Computed values

Compound, Functional, Remark, Result
face-centered cubic Pt(111)/MAX-phase Ti2GaN(0001) junction, r²SCAN+rVV10, -, separation work 6.55 J/m^2; minimum distance across the interface d_min 2.40 Å; work function of the film minus that of the substrate 0.873 eV
Pnma MoGe2(001) on P-4m2 InGaSb2(100) [zincblende (110)], r²SCAN+rVV10 with HSE06 band edges, this method failed a lab check: a barrier's change between two metals on one substrate, electron Schottky barrier -0.0847 eV; hole Schottky barrier 0.197 eV